crystal; space group; case; method; ΔEf without atomic relaxation [eV]
InSb2Te4; R-3m; neutral Te vacancy, site 6c at 0 0 0.13, Te-rich; r²SCAN+rVV10; 1.34